First-principles data

compound  space group  system  functional  result
4H-SiC  P63mc  Ga on Si's site next to interstitial O, 4H polytype, charge 0, spin 1/2, on the quasi-cubic site of Si, about Cs symmetry  r2SCAN on HSE06 geometries  combined contribution of all carbon atoms to the net spin magnetisation 0.84 electrons; combined contribution of all gallium atoms to the net spin magnetisation 0.01 electrons; combined contribution of all oxygen atoms to the net spin magnetisation 0.10 electrons; combined contribution of all silicon atoms to the net spin magnetisation 0.06 electrons
m-HfO₂  -  C_O-Y_Hf associate, net charge 0, electron spin 1/2, host O site with 3 bonds to Hf averaging 2.08 Å, symmetry close to C1  r2SCAN on HSE06 geometries  combined contribution of all carbon atoms to the net spin magnetisation 0.72 electrons; combined contribution of all hafnium atoms to the net spin magnetisation 0.07 electrons; combined contribution of all oxygen atoms to the net spin magnetisation 0.22 electrons; combined contribution of all yttrium atoms to the net spin magnetisation 0.00 electrons
C  No. 227  Se_C defect, spin-1/2 center with charge +1, near-Cs symmetry  DD-PBE0 on HSE06 geometries  combined contribution of all carbon atoms to the net spin magnetisation 0.75 electrons; combined contribution of all selenium atoms to the net spin magnetisation 0.25 electrons